DFT results

Crystal; Case; Theory; Remark; Mean formation energy per adsorbate (0.9 per nm², against CH4(g) and H2(g)) [eV]; Mean formation energy per adsorbate (1.9 per nm², against CH4(g) and H2(g)) [eV]; Mean formation energy per adsorbate (2.8 per nm², against CH4(g) and H2(g)) [eV]; Mean formation energy per adsorbate (3.7 per nm², against CH4(g) and H2(g)) [eV]
an adlayer of tmm on Al-terminated RuAl(100); 1.07 nm² cell, tmm: trimethylenemethane; optB88-vdW//rev-vdW-DF2; not checked against measurements; 2.43; 2.38; 2.40; 2.89